Calculated properties

When the NbP2S8 (101) surface [P-4n2] (terminated by half a layer of S over S, from the bulk band edges) is calculated with r²SCAN, the CBM depth below vacuum is 4.24 eV.
When the (001) surface of tetragonal ZrOS [P4/nmm] (ending in S over Zr, from the bulk band edges) is calculated with r²SCAN, the CBM depth below vacuum is 5.64 eV.